Calculated properties

Task: estimate the r²SCAN result for Mg on Si's site next to a vacancy of N in β-Si3N4 (P63/m) (on the N site with 3 Si neighbours at a mean 1.73 Å, net spin 1 μB at charge 0 and 0 μB at charge -1) (remark: one charge is never the lowest (negative U); such values missed their lab check).
Answer: effective phonon energy (charge 0, along the 0/-1 configuration coordinate) 32 meV, relaxation energy (charge -1, from the geometry of charge 0) 1.50 eV, Huang Rhys factor (charge -1, from the geometry of charge 0) 32, effective phonon energy (charge -1, along the 0/-1 configuration coordinate) 42 meV and emission width at 0 K (electron capture at charge 0) 0.64 eV

Q: What does r²SCAN give for a substitutional rhodium impurity at the zinc site (Rh_Zn) in ZnO (total magnetization (μB): 2 for q = +1, 3 for q = 0) (remark: one vibration describes it poorly; such values missed their lab check)?
A: The effective phonon energy (charge +1, along the +1/0 configuration coordinate) is 36 meV and the effective phonon energy (charge 0, along the +1/0 configuration coordinate) is 38 meV.

Task: estimate the r²SCAN result for a substitutional silver impurity at the hafnium site (Ag_Hf) in baddeleyite-type HfO₂ (total magnetization (μB): 1 for q = 0, 0 for q = -1) (remark: one charge is never the lowest (negative U); such values missed their lab check).
Answer: effective phonon energy (charge 0, along the 0/-1 configuration coordinate) 26 meV, relaxation energy (charge -1, from the geometry of charge 0) 1.25 eV, Huang Rhys factor (charge -1, from the geometry of charge 0) 36, effective phonon energy (charge -1, along the 0/-1 configuration coordinate) 29 meV and emission width at 0 K (electron capture at charge 0) 0.54 eV

Q: What does HSE give for a substitutional lithium impurity at the zirconium site (Li_Zr) in monoclinic ZrO₂ (total magnetization (μB): 0 for q = -1, 1 for q = -2) (remark: one charge is never the lowest (negative U); one vibration describes it poorly; such values missed their lab check)?
A: The effective phonon energy (charge -1, along the -1/-2 configuration coordinate) is 104 meV and the effective phonon energy (charge -2, along the -1/-2 configuration coordinate) is 37 meV.

Task: estimate the DD-r²SCAN result for a zinc substitutional (Zn_Si) in Si (total magnetization (μB): 2 for q = 0, 1 for q = -1) (remark: the spin is unsure; such values missed their lab check).
Answer: effective phonon energy (charge 0, along the 0/-1 configuration coordinate) 18 meV, relaxation energy (charge -1, from the geometry of charge 0) 0.12 eV, Huang Rhys factor (charge -1, from the geometry of charge 0) 5.0 and effective phonon energy (charge -1, along the 0/-1 configuration coordinate) 24 meV

Task: estimate the r²SCAN result for a substitutional beryllium impurity at the silicon site (Be_Si) in alpha-quartz SiO₂ (total magnetization (μB): 1 for q = +1, 0 for q = 0) (remark: the same atoms are lower as another defect; the spin is unsure; such values missed their lab check).
Answer: effective phonon energy (charge +1, along the +1/0 configuration coordinate) 25 meV, relaxation energy (charge 0, from the geometry of charge +1) 0.98 eV, Huang Rhys factor (charge 0, from the geometry of charge +1) 23, effective phonon energy (charge 0, along the +1/0 configuration coordinate) 32 meV and emission width at 0 K (electron capture at charge +1) 0.62 eV

Q: What does HSE give for a hydrogen interstitial paired with the oxygen self-interstitial (Hᵢ–Oᵢ) in ZnGaInO₄ (P2/m) (cation-ordered structure, total magnetic moment 1 μB for q = +2 and 0 μB for q = +1, metastable configuration at q = +1) (remark: the pair isn't bound at some charges; one vibration describes it poorly; such values missed their lab check)?
A: The effective phonon energy (charge +2, along the +2/+1 configuration coordinate) is 45 meV, the Huang Rhys factor (charge +1, from the geometry of charge +2) is 32, the effective phonon energy (charge +1, along the +2/+1 configuration coordinate) is 46 meV and the emission width at 0 K (electron capture at charge +2) is 0.44 eV.

Q: What does HSE give for Ga on P's site in zinc-blende InP (F-43m) (net spin 2 μB at charge +2 and 3 μB at charge +1) (remark: one charge is never the lowest (negative U); the same atoms are lower as another defect; the spin is unsure; such values missed their lab check)?
A: The effective phonon energy (charge +2, along the +2/+1 configuration coordinate) is 8 meV, the relaxation energy (charge +1, from the geometry of charge +2) is 0.67 eV, the Huang Rhys factor (charge +1, from the geometry of charge +2) is 37, the effective phonon energy (charge +1, along the +2/+1 configuration coordinate) is 17 meV and the emission width at 0 K (electron capture at charge +2) is 0.23 eV.